Crystal & Space group & Case & Theory & Remark & Result \\
\hline
tetragonal WN & I4/mmm & biaxially strained by -1.2% in the (001) plane & PBE & - & strain component in the direction normal to (001) 1.676 % \\
NbMoCN & P3m1 & - & LDA & doubtful: it includes the strain energy of another functional's geometry & formation enthalpy -0.66 eV/atom \\